Calculated properties

Q: What does MACE-MPA-0 (machine-learned potential) give for monoclinic Ba2BiTaO6?
A: The ΔE relative to Pmm2 is -86.81 meV per atom.